Calculated properties

Crystal & Symmetry & System & Functional & Remark & Result \\
\hline
NiSi2 & Fm-3m & randomly placed C atoms on Si sites, 12.1 per 100 lattice sites, or 18% of the Si sites & DFT-PBEsol & the lattice partly rebuilt itself on relaxing; a cell changed shape, which a film might not allow; not fully relaxed & d$_{min}$(C–C) 2.52 Å; smallest separation between any carbon atom and its nearest nickel neighbour 1.83 Å; smallest separation between any carbon atom and its nearest silicon neighbour 1.82 Å; d$_{min}$(Ni–Ni) 2.40 Å; smallest separation between any nickel atom and its nearest silicon neighbour 2.15 Å; d$_{min}$(Si–Si) 2.32 Å \\
H/ZnO(10-10) (wurtzite, 4.5 H nm⁻² on the clean surface) & - & 1.34 nm² cell & rev-vdW-DF2//r2SCAN+rVV10 & - & change in the vacuum level from the unmodified surface, with potentials aligned deep in the slab -0.74 eV \\